Calculated properties

[PET-MAD-S 1.6 (machine-learned potential)] cubic ZrN, +0.75% isotropic strain within the (001) plane: E_strain = 2.237 meV atom⁻¹, average in-plane stress (tensile positive) = 3.808 GPa